First-principles data

A Ni substitutional on Fe in tetragonal AlFeGe in P4_2/mmc, tetragonal (1 in 8) was studied in r²SCAN+rVV10, where its energy of substitution equals -0.77 eV.